Calculated properties

According to LDA, Na4 P2 Zn1 in #166 (remark: doubtful: it includes the strain energy of another functional's geometry) has an E$_f$ of -0.38 eV/atom. According to GGA-PBEsol, Bi2 Sb1 Se4 in #74 (cell parameters taken from Bi$_2$SbTe$_4$) has an electronic density of states near the Fermi level (within about 0.4 eV) of 0.415 states/eV per atom. At the CAM-B3LYP level, Ca1 O4 Sc2 in #227 shows a lowest ω$_{opt}$(Γ) (< 0 if imaginary) of 167.0 cm^-1. According to SCAN, Sn4GeTe5 in I4/mmm (remark: doubtful: it includes the strain energy of another functional's geometry) has an E$_f$ of -0.16 eV/atom.